Calculated properties

At the PBE level, AlB3P4 (space group P-43m) shows a formation energy referenced to the F-43m phases of AlP and BP of 258.1 meV atom⁻¹.
At the MACE-MPA-0 (machine-learned potential) level, AlBP2 (space group P-4m2, No. 115) (remark: doubtful: the cell and its end members may not have kept one structure) shows a formation energy referenced to the F-43m phases of AlP and BP of 278.3 meV atom⁻¹.